Simulation summary

We ran r2SCAN meta-GGA on an O vacancy with added F near the interface of nitrided SiO2 on the polar faces of 4H-SiC (0.6 Å from interface 2 on the nitrided amorphous SiO2 side, C face (000-1) of 4H-SiC) (remark: one site in one model; shallow levels aren't counted; its depth differs with its charge) and found that its stable charge with the Fermi level at the CBM of 4H-SiC is -1 e.
We ran DD-PBE0 on HSE06 geometries on the Cl_C–As_Si pair in 4H-silicon carbide (4H polytype, charge +1, spin 1/2, on the hexagonal site of C and the hexagonal site of Si, about Cs symmetry, nucleus: C with 4 Si at 1.86 to 1.89 Å, 4.39 Å from the atom with the most spin, mean of 2 alike) and found that its isotropic ¹³C hyperfine coupling a is 24.2 MHz, its axial ¹³C hyperfine coupling b (A∥ = a + 2b) is 1.02 MHz and its net spin on the atom (in its Voronoi cell) is 0.013 electrons.
We ran HSE06 hybrid DFT on Si on Hf's site next to a vacancy of O in HfZrO4 (Pc) (polar orthorhombic phase, Hf and Zr in alternate (001) planes, charge +1, spin 1/2, on the O site with 2 Hf and 2 Zr at a mean 2.19 Å, about C1 symmetry, nucleus: Hf with 6 O at 2.02 to 2.28 Å, with the most spin) (remark: this charge is never the stable one) and found that its net spin on the atom (in its Voronoi cell) is 0.272 electrons, its net s spin on the atom (in its PAW sphere) is 0.004 electrons, its net p spin on the atom (in its PAW sphere) is 0.007 electrons and its net d spin on the atom (in its PAW sphere) is 0.142 electrons.
When Zn/W co-doped tetragonal ZrO2 (P42/nmc) with 6.25% Zn and 6.25% W on the cation sites (cell and ions relaxed to zero stress, single Zr28Zn2W2O64 SQS cell) is calculated with r2SCAN+rVV10, the mean Bader charge of Zn is 1.40 e, the mean Bader charge of Zr is 2.69 e, the mean Bader charge of W is 3.14 e and the mean Bader charge of O is -1.32 e.
When Br migration by the interstitial mechanism in Ta (Im-3m) (at the highest saddle for diffusion in three dimensions, Br next to 8 Ta) is calculated with r2SCAN meta-GGA, the vibrational energy ħω of Br in the fixed host (lower of two modes across the path) is 35 meV and the vibrational energy ħω of Br in the fixed host (higher of two modes across the path) is 35 meV.
When gaseous BH2(NHtBu) (name: (tert-butylamino)borane) is calculated with binary-encounter-Bethe (BEB) theory on G0W0 levels//ωB97X-D3(BJ) (remark: not checked against measurements), the total electron-impact ionization cross section at 100 eV is 16.0 Å², the total electron-impact ionization cross section at 200 eV is 12.6 Å², the total electron-impact ionization cross section at 500 eV is 7.36 Å² and the total electron-impact ionization cross section at 1000 eV is 4.45 Å².
We ran TASK on an As dangling bond (backed by one As, one Ga and one In) with added O near the interface of Al2O3 on As-terminated In0.5Ga0.5As(001) (0.9 Å into the In0.5Ga0.5As from interface 1, the upper As-terminated (001) face of In0.5Ga0.5As against Al2O3) (remark: one site in one model; shallow levels aren't counted; a lower structure may be missing; the passivant also bonds to other atoms; the passivant doesn't stay bonded at the defect; the defect moves or rebonds away from this site) and found that its stable charge with the Fermi level at the VBM of In0.5Ga0.5As is -1 e and its stable charge with the Fermi level at the CBM of In0.5Ga0.5As is -3 e.
We ran r2SCAN+rVV10 on the reaction O-NbF4* + H2O → O-NbF3(OH)* + HF (co-reactant's ligand exchange; following O-H* + NbF5 → O-NbF4* + HF; the grafted Nb is bonded to one O and one OH of the surface) on α-cristobalite SiO2(101) surface with 4.9 single silanol groups/nm² (periodic cell with a 1.63 nm² cross section) and found that its highest occupied level of the slab (after the step, with any gaseous product gone, relative to vacuum) is -8.30 eV, its lowest unoccupied level of the slab (after the step, with any gaseous product gone, relative to vacuum) is -3.96 eV and its change in the cell's outward dipole (after the step, with any gaseous product gone, from the surface before the step) is 0.11 e Å.
When the Ga_i–In_Ga pair in β-gallia (C2/m) (lowest-energy structure taken separately for each charge) is calculated with DD-r2SCAN (remark: not checked against measurements), the relaxation volume (charge +3, Fermi level at the valence band top) is 18.3 Å³, the relaxation volume (charge +3, Fermi level at the conduction band bottom) is 39.9 Å³, the slope of the formation energy with tensile biaxial strain in the (001) plane (charge +3, Fermi level at the valence band top) is -165 meV/% and the slope of the formation energy with tensile strain under uniaxial stress along [100] (charge +3, Fermi level at the valence band top) is -79 meV/%.
When Al(Me-amd)I adsorbed on Al/Cu-terminated θ-CuAl2(101) (Me-amd: N,N'-dimethylacetamidinate) is calculated with rev-vdW-DF2 (remark: this method missed its lab check), the formation energy (against Al(s), CH4(g), NH3(g), HI(g) and H2(g)) is 1.06 eV.
When the point defect B_In in bixbyite indium sesquioxide (Ia-3) (In site with C2 symmetry, +2 charge state, B off-center, free-carrier scattering neglected, defect concentration 1×10²⁰ cm⁻³) is calculated with r2SCAN + T-matrix and Boltzmann transport (remark: this method missed its lab check on dopants that give free carriers; the defect's scattering is probably a little low), the reduction of the lattice thermal conductivity at 300 K is 28 % and the added thermal resistivity at 300 K is 29 m K/kW.
We ran RPBE//rev-vdW-DF2 on the reaction Ir(cod)(Cp)* → Ir(cyclo[CCHCHCHCH])(cod)* + H* on Ir(211) precovered with 1.6 (Cp) per nm² (1.82 nm² cell, cod: 1,5-cyclooctadiene) (remark: the barrier may be far too high, as the path may not begin at the reactant's lowest pose; the clean surface was searched harder than the layer; the clean surface's value is doubtful; it binds differently on the clean surface) and found that its energy of the transition state less that on the clean surface, both relative to the gas is 1.09 eV.
We ran r2SCAN meta-GGA on the Sn_Ga–In_Ga pair in gallium(III) nitride (GaN) (charge +1, atom: In with 4 N at 2.09 to 2.13 Å, part of the defect) and found that its Bader charge of In (ground state) is 1.55 e.
We ran r2SCAN-D4//ωB97X-D3(BJ) on the vapor-phase addition of N2H4 to MoO2(C5H7O2)2 to form MoO(NH2NH)(C5H7O2)2(OH) (acac: acetylacetonate) (remark: not checked against measurements) and found that its reaction enthalpy at 298 K is -17.6 kJ/mol.
When a Si vacancy with added 2 H near the interface of Si3N4 on Si(001) (1.2 Å into the Si from interface 1) is calculated with HSE06 hybrid DFT (remark: one site in one model; includes a wider rearrangement of the stack; the carrier is trapped on other atoms nearby; not checked against measurements), the passivation reaction energy (negative if exothermic) exchanging atoms with H2 molecules (Fermi level at mid-gap of Si) is -1.96 eV.
We ran r2SCAN meta-GGA on S at the (21-31) twin interface of hcp Ru (most open Ru substitutional site, solute coverage 1/0.93 nm⁻²) (remark: this method missed its lab check) and found that its segregation energy from a substitutional site in bulk Ru (negative if bound) is -2.00 eV.
We ran dielectric-dependent range-separated hybrid r2SCAN on an adatom of Ni on free-standing monolayer SnSe (puckered) (remark: the same atoms are lower as another defect; an unsure charge correction; such values missed their lab check) and found that its transition level above valence band (+2/+1) is 0.35 eV, its transition level below conduction band (+2/+1) is 1.84 eV and its transition level relative to the vacuum level (+2/+1) is -4.73 eV.
We ran r2SCAN+rVV10 on an antiparallel bilayer of GaSe-type InTe in AbbA AccA stacking (site letters run upward through the stack, cations lowercase and anions uppercase) (remark: not checked against measurements) and found that its energy relative to AbbA BaaB stacking is 96.20 meV per unit cell and its interlayer spacing between the facing atomic planes is 4.248 Å.
We ran r2SCAN meta-GGA on the point defect Zr_Sc in cubic scandium(III) oxide (q = -1, 6-fold coordinated Sc site, host Sc–O bond lengths 2.08–2.16 Å) (remark: such values missed their lab check, which had only other elements) and found that its initial-state Sc 2p binding-energy shift from the perfect crystal (one atom 3.8 Å from the defect's centre) is -0.38 eV.
We ran r2SCAN meta-GGA on an O vacancy plus F close to the interface between monoclinic-phase HfO2(001) and amorphous SiO2 (5.9 Å inside the m-HfO2 layer, measured from interface 1) (remark: one site in one model; not checked against measurements) and found that its binding energy (positive if bound) relative to interstitial F 3.4 Å into the monoclinic HfO2 (Fermi level at the VBM of monoclinic HfO2) is 4.00 eV, its binding energy (positive if bound) relative to interstitial F 3.4 Å into the monoclinic HfO2 (Fermi level at mid-gap of monoclinic HfO2) is 4.00 eV and its binding energy (positive if bound) relative to interstitial F 3.4 Å into the monoclinic HfO2 (Fermi level at the CBM of monoclinic HfO2) is 0.95 eV.
We ran PW6B95-D3(BJ)//ωB97X-D3(BJ) on the bimolecular gas-phase exchange In(CH3)3 + SnCl4 → In(CH3)2Cl + Sn(CH3)Cl3 (remark: not checked against measurements) and found that its activation enthalpy at 298 K (from separated reactants, singlet path) is 4.2 kJ/mol.
When the point defect Co_i in luzonite AlAs4Ga3 (chemically ordered alloy) is calculated with G₀W₀@r2SCAN + r2SCAN relaxation energies (remark: a lower state may be missing; less sure for a partly filled d or f shell; a charge may not be stable; not converged with the cell's size; not checked against measurements), the transition level above valence band (0/-1) is 1.75 eV.
We ran PBEsol on HSE06 geometries on C on Al's site next to Zr on Al's site in alpha-Al2O3 (R-3c) (charge -1, spin 1/2, about C1 symmetry, nucleus: Al with 6 O at 1.81 to 1.97 Å, 2.68 Å from the atom with the most spin) (remark: this charge is never the stable one; the isotropic part lacks core polarization) and found that its isotropic ²⁷Al hyperfine coupling a is 72.5 MHz and its axial ²⁷Al hyperfine coupling b (A∥ = a + 2b) is 2.98 MHz.
When an O atom (bonded to 3 Ga; 2.83 Å from the defect) at an O vacancy holding two H (charge +2; as one H on metal and a hydroxyl; the missing O was bonded to 2 Ga and 1 Zn; nearest metals Ga at 1.7 Å, Zn at 2.0 Å, Ga at 2.5 Å, Zn at 2.9 Å and Ga at 3.1 Å) in amorphous Ga-Zn oxide (Ga:Zn = 2:1) is calculated with r2SCAN meta-GGA (remark: such values missed their lab check; a learned potential made the glass; includes a lasting rearrangement of the glass), the quadrupole coupling C_Q of ¹⁷O is 5.18 MHz and the field-gradient asymmetry η is 0.23.
When thermal ALD of NiAl on Al-terminated NiAl(100) from Ni(CH2CHCH2)Cp, then AlCl3, then H2 (doses: 10 Pa for 2 s then 100 Pa for 10 s then 100 Pa for 10 s, with 5 s purges) is calculated with a mean-field microkinetic model on rev-vdW-DF2 (worse than guessing on published processes) (remark: this model missed its lab check; growth from the precursor alone may be false; the precursor already loosens a ligand as it lands; the model has no sink for the precursor's carbon, so any that stays limits growth; self-limited growth, off the film's composition, with solid C favoured), the net Al growth per cycle (400 °C) is 0.50 atoms/nm² and the net Ni growth per cycle (400 °C) is 0.83 atoms/nm².
We ran r2SCAN on HSE06 geometries on the Ge_La–F_O pair in A-type lanthanum(III) oxide (charge +1, spin 1/2, on the O site with 6 La at a mean 2.73 Å, about Cs symmetry, nucleus: La with 7 O at 2.34 to 2.69 Å, 3.47 Å from the atom with the most spin, mean of 2 alike) (remark: this charge is never the stable one; the isotropic part lacks core polarization) and found that its isotropic ¹³⁹La hyperfine coupling a is 16.3 MHz and its axial ¹³⁹La hyperfine coupling b (A∥ = a + 2b) is 0.77 MHz.
We ran optB88-vdW//rev-vdW-DF2 on BHF2 on Pt(111) (remark: the same calculation in rev-vdW-DF2 missed its lab check on binding energies; some starts fell apart, so it may be short-lived) and found that its harmonic free energy of adsorption at 10 Pa (200 °C) is 0.87 eV, its harmonic free energy of adsorption at 10 Pa (300 °C) is 1.07 eV and its harmonic free energy of adsorption at 10 Pa (400 °C) is 1.26 eV.
When the recoil ejection of H from the surface of hydrogen-terminated Si0.5Ge0.5 (100)-(2×1) with singly capped dimer atoms, modified by adding 4.9 × 10¹⁴ cm⁻² of HCl (H knocked outward at 0° to the surface normal, starting 1.98 Å below the highest atom, 1 H-Ge bond to the substrate, 1.22 nm² supercell at 0 K) is calculated with HSE06 on r2SCAN geometries (remark: not checked against measurements), the frozen-atom removal energy (to take neutral H far away with every atom frozen) is 3.23 eV.
We ran r2SCAN on r2SCAN+rVV10 geometries on a surface Al atom (bonded to 5 Al, and to O and C of the adsorbate; 0.4 Å above the adsorbate-free surface's top heavy atom) beside reacted Mo(CO)6 (split into C6MoO5 (on Al) and O (on Al)) on pristine aluminum (111) substrate (adsorbate coverage of 0.91 per nm²) (remark: other products may be lower) and found that its Bader charge of Al (ground state) is 1.55 e and its Bader charge of Al (with the core hole, counting its charge) is 0.73 e.
We ran r2SCAN on r2SCAN+rVV10 geometries on a C atom (in C10H10Ni; bonded to H and 2 C, and to Si of the surface; one of 2 alike) of reacted NiCp2 (inserted into a surface Si-Si bond) on (2×1)-reconstructed Si(100) surface with one Si–OH and one Si–H per dimer, all Si–OH on the same side of the row (adsorbate coverage of 0.85 per nm²) (remark: the surface is metastable, as it has a lower form; other products may be lower) and found that its Bader charge of C (ground state) is -0.63 e, its Bader charge of C (with the core hole, counting its charge) is -1.32 e, its adsorbate's gain of Bader electrons with the core hole (which overstates the charge transfer) is 0.33 and its range of the initial-state C 1s shifts over the like atoms (highest less lowest) is 0.08 eV.
When a surface O atom (bonded to 2 Hf, and to Br of the adsorbate; 0.1 Å above the adsorbate-free surface's top heavy atom) beside reacted Br2 (split into Br (on Hf) and Br (on O)) on clean (-111)-oriented monoclinic HfO2 surface (adsorbate coverage of 0.76 per nm²) is calculated with r2SCAN+rVV10 (remark: other products may be lower), the bond length O-Hf is 2.20 Å and the bond length O-Br (to the adsorbate) is 1.82 Å.
We ran r2SCAN meta-GGA on an O atom (bonded to 1 In, 1 Ga and 1 Zn; 2.79 Å from the defect) at an O vacancy (charge 0; the missing O was bonded to 2 In and 2 Zn; nearest metals In at 1.6 Å, In at 1.8 Å, Zn at 2.3 Å, Zn at 2.5 Å and Zn at 3.2 Å) in amorphous In-Ga-Zn-O (In:Ga:Zn = 3:1:1) (remark: not checked against measurements; a learned potential made the glass; includes a lasting rearrangement of the glass; with the core hole its sign may differ) and found that its initial-state O 1s binding-energy shift (relative to its element's mean in the defect-free film) is 0.20 eV and its initial-state O 1s binding-energy shift (relative to the same atom without the defect) is 0.18 eV.